First-principles data

We ran PBEsol on gallium aluminum phosphide (GaAl2P3) (I-4m2) and found that its E − E(C222 ordering) is -0.580 meV atom⁻¹.
We ran LDA on lanthanum yttrium phosphide (LaYP2) (P4/mmm) and found that its lowest optical phonon frequency at Γ (imaginary shown as negative) is 104.7 cm-1.